First-principles data

ZnInGaO4 in R3m, W on In's site, ordered model, charge +2, 1 unpaired electron
functional: HSE06 hybrid DFT
remark: its small supercell probably lowers the symmetry
distance from W to O (the nearest O): 1.92 Å
stretching force constant between W and O (the nearest O): 10.3 eV/Å²
distance from W to O (the 2nd nearest O): 1.94 Å
stretching force constant between W and O (the 2nd nearest O): 7.9 eV/Å²
distance from W to O (the 3rd to 4th nearest O): 2.02 Å
stretching force constant between W and O (the 3rd to 4th nearest O): 6.5 eV/Å²